DFT (r2SCAN) predicts that Cu on Nb's site in amorphous NbN (mean over sites) (remark: a learned potential made the glass) has a Bader charge of Cu of 0.30 e, a Bader volume of Cu of 12.4 Å³, a magnetic moment of Cu of 0.0 μB and a distance from Cu to its nearest atom of 2.01 Å.

r²SCAN on r²SCAN+rVV10 geometries gives a surface Cu atom (bonded to H and 9 Cu, and to Si of the adsorbate; 0.1 Å above the adsorbate-free surface's top heavy atom) beside reacted SiHCl3 (split into Cl2HSi (on Cu) and Cl (on Cu)) on pristine Cu(111) (coverage 1.14 per nm²) (remark: other products may be lower) a Bader charge of Cu (ground state) of 0.04 e and a Bader charge of Cu (with the core hole, counting its charge) of 0.56 e.